Simulation summary

crystal, symmetry, case, method, remark, highest Γ-point phonon frequency [cm-1]
Ca4AsP11, P1, +2% biaxial strain in the (100) plane, DFT-r2SCAN, without LO-TO splitting, 464